Within DFT-PBEsol, a neutral Ag interstitial in Rb2PdAgF6 (I4/mmm) (30-atom cell) is found to have a largest displacement magnitude among host-lattice atoms of 1.225 Å.